At the LDA level, a perovskite cell of 4 SrTiO3 units with 3 of its strontium atoms replaced by barium (lowest arrangement found, (110) film at 0% biaxial strain, space group Pm, pseudocubic axes a ≤ b) (remark: the same calculation in r2SCAN+rVV10 missed its lab check; for one orientation of the dopants; the cell is polar, so this may be a frozen ferroelectric's response; r2SCAN+rVV10 missed a lab check of how strain shifts anatase's soft mode; omits the quantum motion that keeps real SrTiO3 non-polar) shows a soft-mode frequency along a of 95 cm-1, a soft-mode frequency along b of 95 cm-1, a soft-mode frequency along c of 125 cm-1, a soft-mode share of the ionic permittivity along a of 0.17, a soft-mode share of the ionic permittivity along b of 0.17 and a soft-mode share of the ionic permittivity along c of 0.34.

According to r²SCAN+rVV10, a rutile TiO2 supercell (8 formula units) containing 2 interstitial Li plus 2 In substituting for Ti (most stable configuration found, cell and ions fully relaxed, C2 symmetry, ideal rutile axes (a ≤ b)) (remark: this method missed its lab check; the cell is polar, so this may be a frozen ferroelectric's response; undoped rutile TiO2 comes out much too soft) has a soft-mode frequency along a of 198 cm-1, a soft-mode frequency along b of 198 cm-1, a soft-mode frequency along c of 73 cm-1, a soft-mode share of the ionic permittivity along a of 0.28, a soft-mode share of the ionic permittivity along b of 0.44 and a soft-mode share of the ionic permittivity along c of 0.18.

At the r²SCAN+rVV10 level, perovskite SrTiO3 ((110) film at -1% biaxial strain, space group Imm2, pseudocubic axes a ≤ b) (remark: this method missed its lab check; functionals disagree on whether it's polar; the cell is polar, so this may be a frozen ferroelectric's response; r2SCAN+rVV10 missed a lab check of how strain shifts anatase's soft mode; omits the quantum motion that keeps real SrTiO3 non-polar) shows a soft-mode frequency along a of 43 cm-1, a soft-mode frequency along b of 43 cm-1, a soft-mode frequency along c of 99 cm-1, a soft-mode share of the ionic permittivity along a of 0.29, a soft-mode share of the ionic permittivity along b of 0.16 and a soft-mode share of the ionic permittivity along c of 0.98.

At the r²SCAN+rVV10 level, perovskite SrTiO3 with 1 La_Sr and 1 Na_Sr substitutions in 8 formula units (lowest-energy config. found, stress = 0, SG C2, pseudocubic a ≤ b ≤ c) (remark: this method missed its lab check; functionals disagree on whether it's polar; the cell is polar, so this may be a frozen ferroelectric's response; omits the quantum motion that keeps real SrTiO3 non-polar) shows a soft-mode frequency along a of 36 cm-1, a soft-mode frequency along b of 36 cm-1, a soft-mode frequency along c of 36 cm-1, a soft-mode share of the ionic permittivity along a of 0.34, a soft-mode share of the ionic permittivity along b of 0.34 and a soft-mode share of the ionic permittivity along c of 0.14.

At the PBEsol level, a rutile TiO2/HfO2 (110) superlattice (repeat unit of 3 then 1 cation planes, zero applied stress, Pm symmetry, ideal rutile parent-cell axes, a ≤ b) (remark: the same calculation in r2SCAN+rVV10 missed its lab check; the rutile cell can't hold a distortion that may lower it; the cell is polar, so this may be a frozen ferroelectric's response; undoped rutile TiO2 comes out much too soft) shows a soft-mode frequency along a of 141 cm-1, a soft-mode frequency along b of 141 cm-1, a soft-mode frequency along c of 66 cm-1, a soft-mode share of the ionic permittivity along a of 0.65, a soft-mode share of the ionic permittivity along b of 0.65 and a soft-mode share of the ionic permittivity along c of 0.33.

According to LDA, TiO2 in the rutile structure ((110) film clamped to the lattice of RuO2, space group Cmm2, the ideal rutile cell's axes a ≤ b) (remark: the same calculation in r2SCAN+rVV10 missed its lab check; the cell is polar, so this may be a frozen ferroelectric's response; r2SCAN+rVV10 missed a lab check of how strain shifts anatase's soft mode; undoped rutile TiO2 comes out much too soft) has a soft-mode frequency along a of 139 cm-1, a soft-mode frequency along b of 139 cm-1, a soft-mode frequency along c of 150 cm-1, a soft-mode share of the ionic permittivity along a of 0.60, a soft-mode share of the ionic permittivity along b of 0.60 and a soft-mode share of the ionic permittivity along c of 0.20.

According to LDA, rutile TiO2 ((101) film at -0.5% biaxial strain, space group P21/c, the ideal rutile cell's axes) (remark: the same calculation in r2SCAN+rVV10 missed its lab check; r2SCAN+rVV10 missed a lab check of how strain shifts anatase's soft mode; undoped rutile TiO2 comes out much too soft) has a soft-mode frequency along a of 130 cm-1, a soft-mode frequency along b of 138 cm-1, a soft-mode frequency along c of 130 cm-1, a soft-mode share of the ionic permittivity along a of 0.48, a soft-mode share of the ionic permittivity along b of 0.95 and a soft-mode share of the ionic permittivity along c of 0.60.

At the PBEsol level, perovskite-type SrTiO3 ((001) film clamped to the lattice of BaSnO3, space group Ima2, pseudocubic axes a ≤ b) (remark: the same calculation in r2SCAN+rVV10 missed its lab check; the cell is polar, so this may be a frozen ferroelectric's response; r2SCAN+rVV10 missed a lab check of how strain shifts anatase's soft mode; omits the quantum motion that keeps real SrTiO3 non-polar) shows a soft-mode frequency along a of 83 cm-1, a soft-mode frequency along b of 83 cm-1, a soft-mode frequency along c of 58 cm-1, a soft-mode share of the ionic permittivity along a of 0.28, a soft-mode share of the ionic permittivity along b of 0.27 and a soft-mode share of the ionic permittivity along c of 0.19.

According to LDA, the Ruddlesden-Popper phase Sr3Ti2O7 with 1 Zr substituted for Ti in a cell of 2 formula units (stress-free, space group C2, the ideal Ruddlesden-Popper cell's axes a ≤ b) (remark: the same calculation in r2SCAN+rVV10 missed its lab check; the cell is polar, so this may be a frozen ferroelectric's response; its symmetry isn't settled) has a soft-mode frequency along a of 76 cm-1, a soft-mode frequency along b of 80 cm-1, a soft-mode frequency along c of 203 cm-1, a soft-mode share of the ionic permittivity along a of 0.14, a soft-mode share of the ionic permittivity along b of 0.27 and a soft-mode share of the ionic permittivity along c of 0.13.

According to r²SCAN+rVV10, rutile TiO2 with 1 Gd for Ti and 1 F for O in 8 formula units (lowest arrangement found, stress-free, space group P1, the ideal rutile cell's axes a ≤ b) (remark: this method missed its lab check; the cell is polar, so this may be a frozen ferroelectric's response; undoped rutile TiO2 comes out much too soft) has a soft-mode frequency along a of 33 cm-1, a soft-mode frequency along b of 33 cm-1, a soft-mode frequency along c of 97 cm-1, a soft-mode share of the ionic permittivity along a of 0.11, a soft-mode share of the ionic permittivity along b of 0.20 and a soft-mode share of the ionic permittivity along c of 0.11.

At the LDA level, TiO2:Al (rutile, 2 Al_Ti + 1 V_O in 16 f.u.) (lowest-energy ordering sampled, (110) thin film, 50% of the misfit with IrO2 accommodated elastically, Cm structure, undistorted rutile axes labeled so that a ≤ b) (remark: the same calculation in r2SCAN+rVV10 missed its lab check; the rutile cell can't hold a distortion that may lower it; for one orientation of the dopants; the cell is polar, so this may be a frozen ferroelectric's response; r2SCAN+rVV10 missed a lab check of how strain shifts anatase's soft mode; undoped rutile TiO2 comes out much too soft) shows a soft-mode frequency along a of 99 cm-1, a soft-mode frequency along b of 99 cm-1, a soft-mode frequency along c of 123 cm-1, a soft-mode share of the ionic permittivity along a of 0.14, a soft-mode share of the ionic permittivity along b of 0.14 and a soft-mode share of the ionic permittivity along c of 0.11.